Computed values

Crystal & Space group & Theory & Result \\
\hline
TiVPd$_4$ & Pmmm & r2SCAN meta-GGA & Ti 3d PDOS per atom integrated over occupied states 2.7; Ti 3d-band center vs. E$_F$ (occupied states) -2.20 eV; V 3d PDOS per atom integrated over occupied states 3.7; V 3d-band center vs. E$_F$ (occupied states) -1.66 eV; Pd 4d PDOS per atom integrated over occupied states 9.3; Pd 4d-band center vs. E$_F$ (occupied states) -3.32 eV \\
Ni2PtSn & Fm-3m & r2SCAN meta-GGA & Sn 5p PDOS per atom integrated over occupied states 3.0; Sn 5p-band center vs. E$_F$ (occupied states) -4.60 eV \\
La$_6$NiAg$_2$ & P2$_1$/c & r2SCAN meta-GGA & La 5d PDOS per atom integrated over occupied states 2.2; La 5d-band center vs. E$_F$ (occupied states) -1.28 eV; La 4f PDOS per atom integrated over occupied states 0.1; La 4f-band center vs. E$_F$ (occupied states) -1.20 eV; Ni 3d PDOS per atom integrated over occupied states 8.8; Ni 3d-band center vs. E$_F$ (occupied states) -2.53 eV \\
Rb$_2$SrPu$_2$O$_7$ & Aem2 & r²SCAN+U & Rb 4p PDOS per atom integrated over occupied states 5.9; centre of gravity of the occupied Rb 4p states with respect to the top of the valence band -9.88 eV; Pu 6d PDOS per atom integrated over occupied states 1.6; centre of gravity of the occupied Pu 6d states with respect to the top of the valence band -3.23 eV; Pu 5f PDOS per atom integrated over occupied states 4.7; centre of gravity of the occupied Pu 5f states with respect to the top of the valence band -1.70 eV \\
CePaAsN2 & I4mm & r2SCAN meta-GGA & Pa 5f PDOS per atom integrated over occupied states 1.6; centre of gravity of the occupied Pa 5f states with respect to the top of the valence band -2.19 eV; As 4s PDOS per atom integrated over occupied states 1.6; centre of gravity of the occupied As 4s states with respect to the top of the valence band -9.80 eV; As 4p PDOS per atom integrated over occupied states 3.7; centre of gravity of the occupied As 4p states with respect to the top of the valence band -1.56 eV \\
AgBeAsO$_4$ & I$\bar{4}$ & r2SCAN meta-GGA & Ag 4d PDOS per atom integrated over occupied states 9.9; centre of gravity of the occupied Ag 4d states with respect to the top of the valence band -1.25 eV; As 4s PDOS per atom integrated over occupied states 0.6; centre of gravity of the occupied As 4s states with respect to the top of the valence band -10.00 eV; As 4p PDOS per atom integrated over occupied states 1.2; centre of gravity of the occupied As 4p states with respect to the top of the valence band -6.21 eV \\
Nb$_4$RuIr$_3$ & Pmmm & r2SCAN meta-GGA & Nb 4d PDOS per atom integrated over occupied states 4.1; Nb 4d-band center vs. E$_F$ (occupied states) -2.70 eV; Ru 4d PDOS per atom integrated over occupied states 7.3; Ru 4d-band center vs. E$_F$ (occupied states) -2.47 eV; Ir 5d PDOS per atom integrated over occupied states 7.9; Ir 5d-band center vs. E$_F$ (occupied states) -3.25 eV \\
Ba4LaZr3O12 & Im-3m & r2SCAN meta-GGA & Ba 5p PDOS per atom integrated over occupied states 5.9; Ba 5p-band center vs. E$_F$ (occupied states) -11.08 eV; La 5d PDOS per atom integrated over occupied states 1.4; La 5d-band center vs. E$_F$ (occupied states) -2.60 eV; La 4f PDOS per atom integrated over occupied states 0.3; La 4f-band center vs. E$_F$ (occupied states) -1.42 eV \\
PrRe$_2$ & P6$_3$/mmc & r2SCAN meta-GGA & Pr 5d PDOS per atom integrated over occupied states 2.4; Pr 5d-band center vs. E$_F$ (occupied states) -2.41 eV; Re 5d PDOS per atom integrated over occupied states 5.9; Re 5d-band center vs. E$_F$ (occupied states) -2.55 eV \\
Ca3GaN3 & Cmce & r2SCAN meta-GGA & Ga 4s PDOS per atom integrated over occupied states 0.8; centre of gravity of the occupied Ga 4s states with respect to the top of the valence band -7.34 eV; Ga 4p PDOS per atom integrated over occupied states 1.3; centre of gravity of the occupied Ga 4p states with respect to the top of the valence band -3.71 eV; N 2p PDOS per atom integrated over occupied states 4.7; centre of gravity of the occupied N 2p states with respect to the top of the valence band -1.35 eV \\
BiGaO4 & Cmmm & r2SCAN meta-GGA & Bi 6s PDOS per atom integrated over occupied states 1.0; Bi 6s-band center vs. E$_F$ (occupied states) -9.24 eV; Bi 6p PDOS per atom integrated over occupied states 1.1; Bi 6p-band center vs. E$_F$ (occupied states) -4.35 eV; Ga 4s PDOS per atom integrated over occupied states 0.5; Ga 4s-band center vs. E$_F$ (occupied states) -5.85 eV \\
ScNiB$_4$ & Pbam & r2SCAN meta-GGA & Sc 3d PDOS per atom integrated over occupied states 1.8; Sc 3d-band center vs. E$_F$ (occupied states) -3.67 eV; Ni 3d PDOS per atom integrated over occupied states 8.6; Ni 3d-band center vs. E$_F$ (occupied states) -3.15 eV; B 2p PDOS per atom integrated over occupied states 2.6; B 2p-band center vs. E$_F$ (occupied states) -5.09 eV \\